DFT results

EuIBr (Pnma)
functional: DFT-HSE06
high-frequency relative permittivity: 4.37
refractive index (RI): 2.09
birefringence δ: 0.005
below-bandgap Fresnel reflectance: 0.125
optical polarizability: 12.1 Å³ per formula unit

Sr2Mg(BO3)2 (C2/m)
functional: DFT-HSE06
high-frequency relative permittivity: 2.95
refractive index (RI): 1.72
birefringence δ: 0.087
below-bandgap Fresnel reflectance: 0.070
optical polarizability: 11.7 Å³ per formula unit

hexagonal perovskite rubidium magnesium hydride
functional: DFT-r2SCAN
high-frequency relative permittivity: 3.29
vibrational part of the static dielectric constant: 4.63
refractive index (RI): 1.81
birefringence δ: 0.006
below-bandgap Fresnel reflectance: 0.084
optical polarizability: 7.37 Å³ per formula unit

Sr2SnSeS3 (Ama2)
functional: DFT-HSE06
high-frequency relative permittivity: 4.86
refractive index (RI): 2.20
birefringence δ: 0.049
below-bandgap Fresnel reflectance: 0.141
optical polarizability: 26.0 Å³ per formula unit

Ca2FeTaO6 (P2_1/c)
functional: r2SCAN+U and HSE06
high-frequency relative permittivity: 4.52
vibrational part of the static dielectric constant: 28.6
refractive index (RI): 2.13
birefringence δ: 0.014
below-bandgap Fresnel reflectance: 0.130
optical polarizability: 15.1 Å³ per formula unit

Al2(PO4)(OH)3 (C2/m)
functional: DFT-HSE06
high-frequency relative permittivity: 2.43
refractive index (RI): 1.56
birefringence δ: 0.023
below-bandgap Fresnel reflectance: 0.048
optical polarizability: 9.54 Å³ per formula unit
experiment: refractive index = 1.576 (augelite, at 589 nm, biaxial), size of the birefringence = 0.014 (augelite, single crystal, at 589 nm)

CaNiVO(PO4)2 (Pnma)
functional: r2SCAN+U and HSE06
high-frequency relative permittivity: 3.20
vibrational part of the static dielectric constant: 6.51
refractive index (RI): 1.79
birefringence δ: 0.026
below-bandgap Fresnel reflectance: 0.080
optical polarizability: 16.7 Å³ per formula unit

Ba2GdNbO6 (I4/m)
functional: DFT-HSE06
high-frequency relative permittivity: 4.27
refractive index (RI): 2.07
birefringence δ: 0.016
below-bandgap Fresnel reflectance: 0.121
optical polarizability: 19.1 Å³ per formula unit

MgPtF6 (R-3)
functional: DFT-HSE06
high-frequency relative permittivity: 2.44
refractive index (RI): 1.56
birefringence δ: 0.012
below-bandgap Fresnel reflectance: 0.048
optical polarizability: 7.60 Å³ per formula unit

CuInHfSeS2 (Cmcm)
functional: DFT-r2SCAN
high-frequency relative permittivity: 10.4
vibrational part of the static dielectric constant: 51.1
refractive index (RI): 3.22
birefringence δ: 0.266
below-bandgap Fresnel reflectance: 0.277
optical polarizability: 24.0 Å³ per formula unit

Zn3V2O8 (Cmce)
functional: DFT-HSE06
high-frequency relative permittivity: 4.23
refractive index (RI): 2.06
birefringence δ: 0.026
below-bandgap Fresnel reflectance: 0.119
optical polarizability: 17.8 Å³ per formula unit

CuScTe2 (R3m)
functional: r2SCAN and r2SCAN+rVV10
high-frequency relative permittivity: 12.8
vibrational part of the static dielectric constant: 7.06
refractive index (RI): 3.58
birefringence δ: 0.223
below-bandgap Fresnel reflectance: 0.318
optical polarizability: 19.8 Å³ per formula unit

C12H14CuN4O5 (C2)
functional: r2SCAN+rVV10 and HSE06
high-frequency relative permittivity: 2.81
vibrational part of the static dielectric constant: 1.11
refractive index (RI): 1.68
birefringence δ: 0.201
below-bandgap Fresnel reflectance: 0.064
optical polarizability: 29.5 Å³ per formula unit

Mg4NF5 (C2/m)
functional: DFT-HSE06
high-frequency relative permittivity: 2.31
refractive index (RI): 1.52
birefringence δ: 0.049
below-bandgap Fresnel reflectance: 0.043
optical polarizability: 8.15 Å³ per formula unit

rubidium lutetium double phosphate (Rb3Lu(PO4)2) (P-3m1)
functional: DFT-HSE06
high-frequency relative permittivity: 2.59
refractive index (RI): 1.61
birefringence δ: 0.032
below-bandgap Fresnel reflectance: 0.055
optical polarizability: 18.5 Å³ per formula unit

rhombohedral caesium germanium chloride (R3m)
functional: r2SCAN and r2SCAN+rVV10
high-frequency relative permittivity: 3.91
vibrational part of the static dielectric constant: 7.10
refractive index (RI): 1.98
birefringence δ: 0.049
below-bandgap Fresnel reflectance: 0.108
optical polarizability: 18.1 Å³ per formula unit